DFT results

Crystal	Space group	System	Functional	Result
PbSnSSe	R3m	at 3 GPa	DFT-PBEsol	mean atomic volume 24.8 Å³ per atom
ordered Sn₀.₂₅Si₀.₇₅	P3m1	-	PET-MAD-S 1.6 (machine-learned potential)	VRH shear modulus G 40.83 GPa; Hill-averaged Young's modulus 102.9 GPa; C11 127.1 GPa; C12 47.53 GPa; C13 32.63 GPa; C33 165.4 GPa